compound & case & functional & remark & Zn 2p3/2 binding energy shift relative to the substrate peak [eV] \\
\hline
ZnO(10-10) (wurtzite, clean surface) & surface Zn atom (bonded to 3 O, and to F of the adsorbate; 0.2 Å above the adsorbate-free surface's top heavy atom; one of 2 alike) beside reacted ClF3 (split into ClF2 (on O and Zn) and F (on Zn)), surface coverage 0.75 nm⁻² & PBEsol ΔSCF on r2SCAN+rVV10 geometries & its lab check passed, but had no case like this; other products may be lower & 0.75 \\